Computed values

Calculations on a shorted capacitor of polar (Pca21) Hf0.5Zr0.5O2 (001) between Ti-ended TiN(111) electrodes (8 cation planes thick, ordered alloy, rock-salt TiN strained to fit the film, abrupt single-domain model, polarization counted from cubic fluorite, with 1 O removed for each outermost cation at its top interface, polarized toward the top interface) with PBEsol on r2SCAN+rVV10 geometries (remark: not checked against measurements; an energy is sensitive to spin; the reference film became distorted at an interface; includes any change in the interface's reconstruction) yield an energy change from the stoichiometric interface (relative to O2 at 0 K, uncorrected) of 5.38 eV per O removed.

With LDA on r2SCAN+rVV10 geometries, we obtain for a short-circuited Ru(0001)/Hf0.5Zr0.5O2(111)/Ru(0001) capacitor with a polar Pca2_1 film (6 cation planes thick, ordered alloy, hcp Ru strained to fit the film, abrupt single-domain model, polarization counted from cubic fluorite, with 1/4 O removed for each outermost cation at its top interface, polarized away from the top interface) (remark: not checked against measurements; includes any change in the interface's reconstruction) an energy change from the stoichiometric interface (relative to O2 at 0 K, uncorrected) of 3.92 eV per O removed.

Calculations on a shorted capacitor of polar (Pca21) Hf0.5Zr0.5O2 (001) between Mo(110) electrodes (8 cation planes thick, ordered alloy, bcc Mo strained to fit the film, abrupt single-domain model, polarization counted from cubic fluorite, with 1 O removed for each outermost cation at its top interface, polarized away from the top interface) with r2SCAN+rVV10 (remark: not checked against measurements; includes any change in the interface's reconstruction) yield an energy change from the stoichiometric interface (relative to O2 at 0 K, uncorrected) of 4.58 eV per O removed.